| Formula | Symmetry | Case | Theory | Remark | Highest-frequency Γ mode without LO–TO splitting [cm⁻¹] |
|---|---|---|---|---|---|
| tetragonal Au3Hf2Mg | P4/mmm | P = 5 GPa | DFT-HSE06 | without LO-TO splitting | 255 |